Simulation summary

Calculations on V$_2$Ag$_2$C (R$\bar{3}$m) with DFT-PBEsol yield a resistivity ρ at 300 K of 29.9 μΩ-cm. Calculations on ZrNiSi2 (P4mm) with DFT-PBEsol yield a resistivity ρ at 300 K of 22.2 μΩ-cm. Calculations on Mo$_2$Cu (I4/mmm) with DFT (r2SCAN) yield a resistivity ρ at 300 K of 55.1 μΩ-cm. Calculations on BaSrGaGe (Amm2) with DFT (r2SCAN) (remark: doubtful) yield a resistivity ρ at 300 K of 106.9 μΩ-cm. As measured, YSi2 (phase not stated) has a resistivity of 69 μΩ cm (298 K). With DFT-PBEsol, we obtain for tetragonal YSi$_2$ a resistivity ρ at 300 K of 27.0 μΩ-cm. With DFT-PBEsol, we obtain for Nb$_3$W$_5$ (Pmm2) a resistivity ρ at 300 K of 47.3 μΩ-cm. With DFT (r2SCAN), we obtain for Zn$_2$Ag$_2$Al (I4/mmm) a resistivity ρ at 300 K of 5.5 μΩ-cm. With DFT-PBEsol, we obtain for Sc3N (R-3c) a resistivity ρ at 300 K of 87.4 μΩ-cm. Calculations on La$_2$Cu$_2$SbP (P$\bar{6}$m2) (in the unit cell of La$_2$Pt$_2$SbP) with DFT-PBEsol (remark: doubtful) yield a resistivity ρ at 300 K of 109.3 μΩ-cm. As measured, unstrained Mg (P63/mmc) has a resistivity of 4.4 μΩ cm (293 K). With DFT-PBEsol, we obtain for hcp Mg (P6$_3$/mmc) (-3.6% strain applied along the [11$\bar{2}$0] axis) a resistivity ρ at 300 K of 3.7 μΩ-cm. Calculations on GaBNSb (P3m1) with DFT-PBEsol yield a resistivity ρ at 300 K of 41.8 μΩ-cm. With DFT (r2SCAN), we obtain for Ti$_2$GaN (R3m) a resistivity ρ at 300 K of 23.4 μΩ-cm.